Simulation summary

crystal, space group, case, functional, result
monoclinic zirconium(IV) oxide, "P21/c, No. 14", Y-for-Zr substitution adjacent to an O-site vacancy (Y_Zr–V_O), r2SCAN, "energy of the lowest-lying structure found with net charge +1 and pair distance 3.61 Å, referenced to the closest pair 0.24 eV; energy of the lowest-lying structure found with net charge +1 and pair distance 3.75 Å, referenced to the closest pair 0.37 eV; energy of the lowest-lying structure found with net charge +1 and pair distance 3.96 Å, referenced to the closest pair 0.29 eV; energy of the lowest-lying structure found with net charge +1 and pair distance 4.31 Å, referenced to the closest pair 0.37 eV; energy of the lowest-lying structure found with net charge +1 and pair distance 4.57 Å, referenced to the closest pair 0.33 eV; energy of the lowest-lying structure found with net charge +1 and pair distance 4.81 Å, referenced to the closest pair 0.31 eV"
monoclinic HfO2, P21/c, F on O's site next to Sr on Hf's site, r2SCAN, "energy of the lowest-lying structure found with net charge -1 and pair distance 3.57 Å, referenced to the closest pair 0.56 eV; energy of the lowest-lying structure found with net charge -1 and pair distance 3.73 Å, referenced to the closest pair 0.68 eV; energy of the lowest-lying structure found with net charge -1 and pair distance 3.92 Å, referenced to the closest pair 0.61 eV; energy of the lowest-lying structure found with net charge -1 and pair distance 4.28 Å, referenced to the closest pair 0.65 eV; energy of the lowest-lying structure found with net charge -1 and pair distance 4.52 Å, referenced to the closest pair 0.63 eV; energy of the lowest-lying structure found with net charge -1 and pair distance 4.77 Å, referenced to the closest pair 0.60 eV"